VMoPtNi (Pmmm) was studied in SCAN (remark: doubtful: it includes the strain energy of another functional's geometry), where its E_form equals -0.40 eV atom⁻¹.

tetragonal AlAg2MgBa (I-4m2) (+1% uniaxial strain along [110]) was studied in r2SCAN, where its strain averaged over the two transverse directions equals -0.397 %.

hexagonal PdTe (P6_3mc) was studied in PBEsol, where its density of electronic states g(E) within roughly 0.2 eV on either side of the Fermi level equals 0.819 states/eV per atom, its Fermi velocity averaged over the Fermi surface equals 5.454 10⁵ m/s and its energy relative to the P63/mmc phase equals 276.1 meV/atom.

monoclinic CuSr2Sb2O8 (C2/m) (on the lattice of Sr2CuP2O8) was studied in rSCAN, where its theoretical VBM–CBM gap equals 1.03 eV.

Within HISS, C4H5BrClN3 (P-1) is found to have a theoretical direct band gap of 3.944 eV.

ScTiMn4 (F-43m) (spins parallel) was studied in PBEsol, where its mean atomic volume equals 12.8 Å3/atom.

tetragonal Ga2ZnBaGe (I-4m2) was studied in PBEsol, where its mean atomic volume equals 21.5 Å3/atom.

tetragonal PtCo3Fe3Mn (P4mm) was studied in PBEsol (remark: not the ground state), where its magnetization M equals 1.91 μB per atom.

Within Stillinger-Weber (force field), tetragonal Hg2SeTe (I-42m) is found to have a mean atomic volume of 30.8 Å3/atom.

hexagonal GaZnNi4N2 (P-6m2) was studied in PET-OMat-S (machine-learned potential), where its shear modulus (VRH average) equals 49.96 GPa, its VRH-averaged elastic modulus E equals 135.0 GPa, its elastic stiffness c11 equals 190.8 GPa, its elastic stiffness c12 equals 111.0 GPa, its elastic stiffness c13 equals 131.9 GPa and its elastic stiffness c33 equals 248.6 GPa.

GaSbSe2Te (P3m1) was studied in vdW-DF3-opt2, where its E_form equals -0.28 eV atom⁻¹.

SnZrBr6 (C2/m) was studied in rev-vdW-DF2, where its shear modulus (VRH average) equals 9.48 GPa, its VRH-averaged elastic modulus E equals 24.27 GPa and its Hill-averaged Poisson ratio equals 0.280.